Pb3SnSTe3 (space group P4/mmm, #123) (biaxial ε∥ = -0.5%, (001) plane) was studied in SevenNet-l3i5 (machine-learned potential), where its energy relative to the unstrained cell equals 0.538 meV/atom and its mean in-plane stress, positive in tension equals -0.532 GPa.

TiV3O6 (space group R3, #146) (biaxial ε∥ = +1%, (0001) plane) was studied in r²SCAN (remark: doubtful: it includes the strain energy of another functional's geometry), where its energy relative to the unstrained cell equals -5.743 meV/atom.

A 2D slab of HfSeTe (ε_biax = +1.2% in plane) was studied in PBE, where its energy relative to the unstrained cell equals 1.915 meV/atom and its mean in-plane stress, positive in tension equals 0.724 N/m.

Within MACE-MPA-0 (machine-learned potential), Zr4Ti2NbN7 (space group R-3m, #166) (biaxial ε∥ = -1%, (0001) plane) is found to have an energy relative to the unstrained cell of 2.724 meV/atom and a mean in-plane stress, positive in tension of -3.899 GPa.